SrNi₂SiGe in Fmm2, no. 42 by MACE-MPA-0 (machine-learned potential) -> max. Γ phonon freq. (computed cell) 282.7 cm⁻¹, alloy formation enthalpy from the I4/mmm parent compounds SrNi₂Si₂ and SrNi₂Ge₂ -3.868 meV/atom
Ga₄Ge₂TeSe in I4̄, no. 82 by HSEsol+SOC -> max. Γ phonon freq. (computed cell) 301.7 cm⁻¹, alloy formation enthalpy from the I4̄2d parent compounds Ga₂GeTe and Ga₂GeSe 8.809 meV/atom
ordered Sn₀.₂₅Si₀.₁₂₅Ge₀.₆₂₅ in Cm, no. 8 by DFT (r2SCAN) -> max. Γ phonon freq. (computed cell) 358.1 cm⁻¹, alloy formation enthalpy from the Imm2 parent compounds SnSi₃ and SnGe₃ 6.489 meV/atom
AlZn₃P₂ in C2/m, no. 12 by PET-MAD-S 1.6 (machine-learned potential) -> max. Γ phonon freq. (computed cell) 421.1 cm⁻¹, alloy formation enthalpy from the P3̄m1 parent compounds Al₂P and Zn₂P 5.256 meV/atom
Ca₃SrNb₂O₉ in P3̄m1, no. 164 by DFT (r2SCAN) -> max. Γ phonon freq. (computed cell) 886.1 cm⁻¹
Tl₂SnPbS₃ in Cm, no. 8 by DFT-LDA -> max. Γ phonon freq. (computed cell) 249.9 cm⁻¹
InAlGa₂P₃As in Pm, no. 6 by DFT (PBEsol) -> max. Γ phonon freq. (computed cell) 425.4 cm⁻¹, alloy formation enthalpy from the Amm2 parent compounds InGa₃P₃As and InAl₃P₃As -0.107 meV/atom
Cd₃S₂Te in I4̄m2, no. 119 by Stillinger-Weber (force field) -> max. Γ phonon freq. (computed cell) 372.9 cm⁻¹
Ca6HfO8 in Fm-3m by revPBE0+SOC -> max. Γ phonon freq. (computed cell) 618.9 cm⁻¹
Sc₃FeO in Pm3̄m, no. 221 by MACE-MPA-0 (machine-learned potential) -> max. Γ phonon freq. (computed cell) 340.8 cm⁻¹
FeTaO4 in I-4m2, -2.4% biaxial strain in the (001) plane by hybrid DFT (HSE06) -> max. Γ phonon freq. (computed cell) 1007 cm⁻¹, strain-induced change in total energy 14.55 meV/atom, direction-averaged in-plane stress σ_ip (positive for tension) -7.791 GPa
Cd₆Te₃S₂Se in Cm, no. 8 by DFT (PBEsol) -> max. Γ phonon freq. (computed cell) 262.6 cm⁻¹, alloy formation enthalpy from the P31m parent compounds Cd₆S₅Se and Cd₆Te₅Se 16.13 meV/atom
CaBiSbTiO₆ in R3, no. 146 by MACE-MPA-0 (machine-learned potential) -> max. Γ phonon freq. (computed cell) 625.5 cm⁻¹
In₃AlAs₃P in Pmm2, no. 25 by DFT (PBEsol) -> max. Γ phonon freq. (computed cell) 372.4 cm⁻¹, alloy formation enthalpy from the Pmm2 parent compounds In₃AlP₄ and In₃AlAs₄ 2.885 meV/atom
SrCaTi2O6 in R3 by r²SCAN+D3(BJ)-ATM -> max. Γ phonon freq. (computed cell) 729.2 cm⁻¹, alloy formation enthalpy from the R3̄ parent compounds CaTiO₃ and SrTiO₃ -0.186 meV/atom
CdGeI₄ in P2/m, no. 10 by r²SCAN+rVV10 -> max. Γ phonon freq. (computed cell) 164.0 cm⁻¹, alloy formation enthalpy from the R3̄m parent compounds GeI₂ and CdI₂ 4.695 meV/atom
Zn₂GeSe₄ in I4̄2m, no. 121 by DFT (PBEsol) -> max. Γ phonon freq. (computed cell) 272.3 cm⁻¹
zinc-blende InSb in F-43m by DFT (PBEsol) -> max. Γ phonon freq. (computed cell) 171.6 cm⁻¹
SrLuCuS₃ in Cmcm, no. 63 by HSE03 -> max. Γ phonon freq. (computed cell) 300.0 cm⁻¹
cuprous tetrachloroaluminate in C2, no. 5 by PBEsol+D3(BJ)-ATM -> max. Γ phonon freq. (computed cell) 494.7 cm⁻¹
MnTe in Cmc21, -2.4% biaxial strain in the (100) plane by SevenNet-0+D3(BJ) (machine-learned potential) -> max. Γ phonon freq. (computed cell) 185.4 cm⁻¹
Ca₂TeBr₂ in C2/m, no. 12 by r²SCAN+rVV10 -> max. Γ phonon freq. (computed cell) 235.2 cm⁻¹
AlSF in P3m1 by HSE06+D3 -> max. Γ phonon freq. (computed cell) 836.0 cm⁻¹
L12 SnPt3 in Pm-3m by DFT (r2SCAN) -> max. Γ phonon freq. (computed cell) 178.3 cm⁻¹, Poisson's ratio (Hill) 0.368, polycrystalline longitudinal elastic wave velocity v_l 4.160 km/s, aggregate shear-wave velocity V_S 1.901 km/s, Debye temperature derived from elastic moduli 251.3 K
SnSiGe2 in Pmn21 by DFT (r2SCAN) -> max. Γ phonon freq. (computed cell) 386.3 cm⁻¹, alloy formation enthalpy from the Pmna parent compounds SnGe and SiGe 36.27 meV/atom
Zr₂Rh₂AsP in P4̄m2, no. 115 by DFT (PBEsol) -> max. Γ phonon freq. (computed cell) 294.2 cm⁻¹, alloy formation enthalpy from the F4̄3m parent compounds ZrRhAs and ZrRhP 4.482 meV/atom
RhPt2Cd in C2/m by MACE-MPA-0 (machine-learned potential) -> max. Γ phonon freq. (computed cell) 202.3 cm⁻¹
HgSe in P42/mnm by DFT (PBEsol) -> max. Γ phonon freq. (computed cell) 181.3 cm⁻¹
FrAu₃S₂ in C2/m, no. 12 by DFT (PBEsol) -> max. Γ phonon freq. (computed cell) 340.2 cm⁻¹
inverse perovskite Ca₃SnO by hybrid DFT (HSE06) -> max. Γ phonon freq. (computed cell) 346.1 cm⁻¹
GaAsSe₃Te in P1, no. 1 by DFT (r2SCAN) -> max. Γ phonon freq. (computed cell) 273.8 cm⁻¹
GaPS₃Se in P1, no. 1 by DFT (r2SCAN) -> max. Γ phonon freq. (computed cell) 561.0 cm⁻¹